First-principles data

clean, dimerized Si₀.₅Ge₀.₅(100) with p(2x2) dimer buckling, Cl atom (bonded to Si; Cl-Si 2.20 Å) of intact adsorbed Si2Cl6, adsorbate coverage of 0.82 per nm² | r²SCAN ΔSCF on r²SCAN+rVV10 geometries (remark: its lab check passed, but had no case like this; one random arrangement of the alloy; at best metastable, as a reacted form is lower) | E_B(Cl 2p3/2) (adsorbate-free surface E_vac = 0, calibrated to one experimental line) 203.17 eV
the aqueous cleavage of the Ge-O bond of Ge(GeH3)(OH)2-OGeH3 (a cluster model of germanium's native oxide) by F⁻, 3 further explicit waters, etchant at 1 mol/L, associative path | LC-ωPBE-D3(BJ)/SMD//B3LYP-D4 (remark: this method missed its lab check) | ΔG‡(25 °C, largest rise from reactants or any earlier minimum) 83.6 kJ mol⁻¹ | log10(k_Eyring/s⁻¹) per bond at 25 °C with 1 mol/L etchant -1.8